First-principles data

crystal, symmetry, theory, energy of mixing from ZnTe and ZnS in the F-43m structure [meV/atom]
Zn₄TeS₃, No. 215, DFT-PBE, 50.42
Zn₂TeS, No. 115, MACE-MPA-0 (machine-learned potential), 66.35